| Crystal | Symmetry | Theory | Remark | Result |
|---|---|---|---|---|
| MnO₄₀Sn₃Ti₁₆ | P1 | r2SCAN | the magnetic order is undecided | largest site-resolved magnetic moment 2.51 μ_B; volume magnetization μ0M 0.05 T; E(lowest non-FM order) − E(FM) 0.0 meV per magnetic atom |
| Al₅Co₄Si | P3m1 | r2SCAN | the magnetic order is undecided | largest site-resolved magnetic moment 0.39 μ_B; volume magnetization μ0M 0.10 T; magnitude of the spin polarization at the Fermi level 24 %; E(lowest non-FM order) − E(FM) 1 meV per magnetic atom |